Calculated properties

compound  space group  case  method  work function [eV]
TaNbCrRu  -  (110)-cut slab, about 11 Å thick, with Mn for the outermost Cr  r2SCAN-L  4.50
(0001)-oriented RhCu3Ga3 surface  P63/m  10.3 Å film  HSE06  4.65